{"compound": "Sr₂ZrSnO₆", "space_group": "P2₁/c, monoclinic", "method": "PBEsol", "θD^el [K]": 525.1}
{"compound": "Cd₂Ge₂PBi₃", "space_group": "C2, monoclinic", "method": "PET-OMat-S (machine-learned potential)", "θD^el [K]": 145.5}
{"compound": "Cu₄Rh₂Ti₅Al", "space_group": "I4mm, tetragonal", "method": "MACE-MPA-0 (machine-learned potential)", "θD^el [K]": 318.7}
{"compound": "Ni4Co2AuIn3", "space_group": "Pm", "method": "MACE-MPA-0 (machine-learned potential)", "θD^el [K]": 226.5}
{"compound": "LaCo₂SiN", "space_group": "Cmcm, orthorhombic", "method": "MACE-MPA-0 (machine-learned potential)", "θD^el [K]": 411.4}
{"compound": "Ca₂Ir₂Al₃", "space_group": "C2/m, monoclinic", "method": "PBEsol", "θD^el [K]": 319.6}
{"compound": "TaSi₂C₃", "space_group": "Cmc2₁, orthorhombic", "method": "PBEsol", "θD^el [K]": 576.7}
{"compound": "LaAgSi", "space_group": "Cmcm, orthorhombic", "method": "r²SCAN", "θD^el [K]": 311.9}
{"compound": "In3BNP3", "space_group": "Cm", "method": "PBEsol", "θD^el [K]": 372.7}
{"compound": "Ir₂CuZn₃", "space_group": "P2/m, monoclinic", "method": "PBEsol", "remark": "doubtful: it relaxed to a cell whose proportions differ from the given one's by over 8%", "θD^el [K]": 330.8}
{"compound": "KRb₄AuO₂Te", "space_group": "P4/mmm, tetragonal", "method": "PBEsol", "θD^el [K]": 163.6}
{"compound": "BaSr₃Cu₂As₂O₂", "space_group": "Pm, monoclinic", "method": "HSE06", "θD^el [K]": 303.2}
{"compound": "TiTaNiAu", "space_group": "P4mm, tetragonal", "method": "PBEsol", "θD^el [K]": 335.7}
{"compound": "Hf₂Nb₂CN₂", "space_group": "Imm2, orthorhombic", "method": "PBEsol", "θD^el [K]": 515.1}
{"compound": "NbWPtAl₃", "space_group": "R3m, rhombohedral", "method": "PBEsol", "θD^el [K]": 466.3}
{"compound": "Cs₂PdTe₂", "space_group": "Pbam, orthorhombic", "method": "PBEsol", "θD^el [K]": 107.5}
{"compound": "TaCrP", "space_group": "P6̄2m, hexagonal", "method": "r²SCAN", "θD^el [K]": 422.2}
{"compound": "Ni₃Fe₂Cu₃", "space_group": "Cmmm, orthorhombic", "method": "PET-OMat-S (machine-learned potential)", "θD^el [K]": 402.8}
{"compound": "L12 VPd₃", "method": "PBEsol", "θD^el [K]": 408.2}
{"compound": "BeCd₃Te₂Se₂", "space_group": "Cmm2, orthorhombic", "method": "HSE06", "θD^el [K]": 209.1}
{"compound": "BaPdSe2", "space_group": "Cmcm", "method": "PBEsol", "θD^el [K]": 184.7}
{"compound": "Ca₃Ag₃As₂P", "space_group": "P6̄2m, hexagonal", "method": "PBEsol", "θD^el [K]": 336.1}
{"compound": "TeSeO4", "space_group": "C2221", "method": "AM05", "θD^el [K]": 245.3}
{"compound": "Ge4Te3Se", "space_group": "Pm-3m", "method": "rev-vdW-DF2", "θD^el [K]": 295.5}
{"compound": "RuCoAl₂", "space_group": "Cmmm, orthorhombic", "method": "r²SCAN", "θD^el [K]": 600.4}
{"compound": "Ca4GeS5", "space_group": "I4", "method": "PBEsol", "θD^el [K]": 424.4}
{"compound": "MgTl₂SiTe₂Se₂", "space_group": "C2, monoclinic", "method": "HSE06", "θD^el [K]": 137.0}
{"compound": "ordered Sn₀.₆Si₀.₄", "space_group": "R3m, rhombohedral", "method": "PET-OMAD-S (machine-learned potential)", "θD^el [K]": 244.7}
{"compound": "Ba₃Al₂GeSi", "space_group": "Imm2, orthorhombic", "method": "PBEsol", "θD^el [K]": 232.6}
{"compound": "Ba₃La₃As₂PSe₃", "space_group": "Cm, monoclinic", "method": "HSE06", "θD^el [K]": 252.2}
{"compound": "Nb₃WMo₂", "space_group": "Imma, orthorhombic", "method": "PBEsol", "θD^el [K]": 370.7}
{"compound": "CuAg₃In₄Te₈", "space_group": "R3m, rhombohedral", "method": "PET-MAD-S 1.6 (machine-learned potential)", "θD^el [K]": 147.9}